DFT results

Formula	Space group	System	Method	Lattice constant a [Å]	Unit-cell parameter c [Å]	Mass density [g/cm3]	Nearest-neighbor distance averaged over all atoms [Å]
CrAlF6	P4/mmm	spins parallel	PBEsol	5.229	3.720	3.150	1.823